Calculated properties

HSE06+D3 predicts that tetragonal C₄H₈I₄Sn (space group #114) (+1.5% biaxial strain in the (110) plane, other dimensions held) has a mean NN distance of 1.397 Å, a shortest H nearest-neighbour distance of 1.087 Å and a longest H bond length in the first coordination shell of 1.088 Å.

DFT-r2SCAN gives bcc W (-2.25% uniaxial strain along [111], other dimensions held) a mean NN distance of 2.686 Å, a shortest W nearest-neighbour distance of 2.686 Å and a longest W bond length in the first coordination shell of 2.741 Å.